{"compound": "amorphous InGaZnO₄ (a-InGaZnO₄)", "system": "Zn atom (with a share of the trapped electrons; neighbours O at 2.03, 2.03 and 2.30 Å; nearest metal Ga at 2.55 Å; 5.51 Å from the defect) at interstitial H (charge -1; as a hydroxyl; nearest metals Zn at 2.5 Å, Zn at 2.5 Å, Ga at 2.7 Å, In at 2.9 Å and Ga at 3.0 Å)", "method": "r²SCAN", "remark": "not checked against measurements; a learned potential made the glass; it may ionize in a larger cell; metals trap two of the electrons, and in HSE06 such forms are almost never as stable as charge +1; without the cell's charged background, about 0.2 eV higher per unit of positive charge; with the core hole its sign may differ", "Zn 1s BE shift (initial state only) vs. mean Zn BE of the defect-free film [eV]": 0.52, "Zn 1s binding energy shift in the initial-state approximation, relative to the same atom without the defect [eV]": -0.22}
{"compound": "indium zinc oxide (amorphous, 1 In per 1 Zn)", "system": "Zn atom (bonded to 5 O; 2.77 Å from the defect) at an O vacancy (charge +2; the missing O was bonded to 3 In and 1 Zn; nearest metals Zn at 2.1 Å, In at 2.4 Å, In at 2.6 Å, In at 2.7 Å and Zn at 2.8 Å)", "method": "r²SCAN", "remark": "not checked against measurements; a learned potential made the glass; without the cell's charged background, about 0.2 eV higher per unit of positive charge; with the core hole its sign may differ", "Zn 1s BE shift (initial state only) vs. mean Zn BE of the defect-free film [eV]": -0.20, "Zn 1s binding energy shift in the initial-state approximation, relative to the same atom without the defect [eV]": 0.18}
{"compound": "a-In–Ga–Zn–O with cation ratio In:Ga:Zn = 1:3:2", "system": "Zn atom (bonded to 4 O; to 5 O without the defect; 2.67 Å from the defect) at an O vacancy holding two H (charge 0; as two H on metals; the missing O was bonded to 2 In, 1 Ga and 1 Zn; nearest metals In at 1.6 Å, Ga at 1.8 Å, Zn at 2.7 Å, In at 3.3 Å and Ga at 3.8 Å)", "method": "r²SCAN", "remark": "not checked against measurements; a learned potential made the glass; the structure isn't a minimum in HSE06; includes a lasting rearrangement of the glass; with the core hole its sign may differ", "Zn 1s BE shift (initial state only) vs. mean Zn BE of the defect-free film [eV]": 0.25, "Zn 1s binding energy shift in the initial-state approximation, relative to the same atom without the defect [eV]": 0.28}
{"compound": "amorphous In-Ga-Zn oxide (In:Ga:Zn = 3:1:1)", "system": "Zn atom (bonded to 4 O; 2.57 Å from the defect) at an O vacancy holding two H (charge +2; as one H on metal and a hydroxyl; the missing O was bonded to 3 In; nearest metals In at 1.8 Å, In at 2.5 Å, In at 2.7 Å, Zn at 3.3 Å and In at 3.5 Å)", "method": "r²SCAN", "remark": "not checked against measurements; a learned potential made the glass; without the cell's charged background, about 0.2 eV higher per unit of positive charge; with the core hole its sign may differ", "Zn 1s BE shift (initial state only) vs. mean Zn BE of the defect-free film [eV]": -0.47, "Zn 1s binding energy shift in the initial-state approximation, relative to the same atom without the defect [eV]": -0.29}
{"compound": "amorphous In-Ga-Zn oxide (In:Ga:Zn = 1:3:6)", "system": "Zn atom (bonded to 4 O; 3.54 Å from the defect) at interstitial H (charge -1; as H on metal; nearest metals Zn at 1.7 Å, In at 1.8 Å, In at 2.7 Å, Zn at 3.3 Å and In at 3.4 Å)", "method": "r²SCAN", "remark": "not checked against measurements; a learned potential made the glass; usually not the lowest form at this charge; without the cell's charged background, about 0.2 eV higher per unit of positive charge; with the core hole its sign may differ", "Zn 1s BE shift (initial state only) vs. mean Zn BE of the defect-free film [eV]": -0.21, "Zn 1s binding energy shift in the initial-state approximation, relative to the same atom without the defect [eV]": 0.05}
{"compound": "a-In–Ga–Zn–O with cation ratio In:Ga:Zn = 1:1:2", "system": "Zn atom (bonded to 4 O; 3.29 Å from the defect) at an O vacancy (charge 0; the missing O was bonded to 2 In and 2 Zn; nearest metals Zn at 1.7 Å, In at 2.2 Å, In at 2.6 Å, Zn at 3.0 Å and Ga at 3.1 Å)", "method": "r²SCAN", "remark": "not checked against measurements; a learned potential made the glass; with the core hole its sign may differ", "Zn 1s BE shift (initial state only) vs. mean Zn BE of the defect-free film [eV]": 0.17, "Zn 1s binding energy shift in the initial-state approximation, relative to the same atom without the defect [eV]": -0.06}
{"compound": "a-In–Ga–Zn–O with cation ratio In:Ga:Zn = 1:1:4", "system": "Zn atom (neighbours O at 1.93, 1.97 and 2.00 Å; H at 1.65 Å; nearest metal Zn at 2.94 Å; 1.65 Å from the defect) at an O vacancy holding one H (charge -1; as H on metal; the missing O was bonded to 4 Zn; nearest metals Zn at 1.9 Å, Zn at 2.1 Å, Zn at 2.1 Å, Zn at 2.8 Å and Zn at 3.0 Å)", "method": "r²SCAN", "remark": "not checked against measurements; a learned potential made the glass; it may ionize in a larger cell; metals trap two of the electrons, and in HSE06 such forms are almost never as stable as charge +1; without the cell's charged background, about 0.2 eV higher per unit of positive charge; with the core hole its sign may differ", "Zn 1s BE shift (initial state only) vs. mean Zn BE of the defect-free film [eV]": 0.53, "Zn 1s binding energy shift in the initial-state approximation, relative to the same atom without the defect [eV]": 0.72}
{"compound": "indium zinc oxide (amorphous, 1 In per 2 Zn)", "system": "Zn atom (bonded to 3 O; to 4 O without the defect; 1.74 Å from the defect) at an O vacancy (charge 0; the missing O was bonded to 1 In and 3 Zn; nearest metals In at 1.3 Å, Zn at 1.7 Å, Zn at 2.4 Å, Zn at 2.6 Å and Zn at 3.5 Å)", "method": "r²SCAN", "remark": "not checked against measurements; a learned potential made the glass; with the core hole its sign may differ", "Zn 1s BE shift (initial state only) vs. mean Zn BE of the defect-free film [eV]": 0.94, "Zn 1s binding energy shift in the initial-state approximation, relative to the same atom without the defect [eV]": 0.82}